compound	space group	theory	magnetic moment [Bohr magnetons per atom]
monoclinic Li$_7$Si$_2$O$_6$(AsO$_4$)	P2$_1$	r²SCAN	0.00